Computed values

Ba3Ti2NbO9 (space group P-3m1, No. 164) was studied in r²SCAN+U, where its Ba 5d projected DOS at the Fermi level (states/eV per Ba atom) equals 0.020, its Ti 3d projected DOS at the Fermi level (states/eV per Ti atom) equals 0.86, its Nb 4d projected DOS at the Fermi level (states/eV per Nb atom) equals 0.54 and its O 2p projected DOS at the Fermi level (states/eV per O atom) equals 0.019.
Sr2PtBiN (space group P4/mmm, No. 123) was studied in r²SCAN+rVV10, where its Sr 4d projected DOS at the Fermi level (states/eV per Sr atom) equals 0.099, its Pt 5d projected DOS at the Fermi level (states/eV per Pt atom) equals 0.33, its Bi 6s projected DOS at the Fermi level (states/eV per Bi atom) equals 0.011, its Bi 6p projected DOS at the Fermi level (states/eV per Bi atom) equals 0.37 and its N 2p projected DOS at the Fermi level (states/eV per N atom) equals 0.32.
Ag6MnF12 (space group R-3) was studied in r²SCAN+U, where its Ag 4d projected DOS at the Fermi level (states/eV per Ag atom) equals 0.84, its Mn 3d projected DOS at the Fermi level (states/eV per Mn atom) equals 0.12 and its F 2p projected DOS at the Fermi level (states/eV per F atom) equals 0.18.
Within r²SCAN, BaZn2GaSn (space group I4mm, No. 107) is found to have a Ba 5d projected DOS at the Fermi level (states/eV per Ba atom) of 0.37, a Zn 3d projected DOS at the Fermi level (states/eV per Zn atom) of 0.012, a Ga 4s projected DOS at the Fermi level (states/eV per Ga atom) of 0.037, a Ga 4p projected DOS at the Fermi level (states/eV per Ga atom) of 0.47, a Sn 5s projected DOS at the Fermi level (states/eV per Sn atom) of 0.026 and a Sn 5p projected DOS at the Fermi level (states/eV per Sn atom) of 0.48.
Mg3Zn2Ga (space group P4/mmm, No. 123) was studied in r²SCAN, where its Zn 3d projected DOS at the Fermi level (states/eV per Zn atom) equals 0.004, its Ga 4s projected DOS at the Fermi level (states/eV per Ga atom) equals 0.11 and its Ga 4p projected DOS at the Fermi level (states/eV per Ga atom) equals 0.42.
Within r²SCAN, RhAuZn (space group P63/mmc) is found to have a Rh 4d projected DOS at the Fermi level (states/eV per Rh atom) of 0.28, an Au 5d projected DOS at the Fermi level (states/eV per Au atom) of 0.051 and a Zn 3d projected DOS at the Fermi level (states/eV per Zn atom) of 0.005.
Within r²SCAN, NbFe2Ni8 (space group C2/m, No. 12) is found to have a Nb 4d projected DOS at the Fermi level (states/eV per Nb atom) of 0.80, a Fe 3d projected DOS at the Fermi level (states/eV per Fe atom) of 0.57 and a Ni 3d projected DOS at the Fermi level (states/eV per Ni atom) of 0.74.
Within r²SCAN, PuMo2Si2C (space group P4/mmm, No. 123) is found to have a Pu 6d projected DOS at the Fermi level (states/eV per Pu atom) of 0.14, a Pu 5f projected DOS at the Fermi level (states/eV per Pu atom) of 0.60, a Mo 4d projected DOS at the Fermi level (states/eV per Mo atom) of 0.42, a Si 3p projected DOS at the Fermi level (states/eV per Si atom) of 0.11 and a C 2p projected DOS at the Fermi level (states/eV per C atom) of 0.080.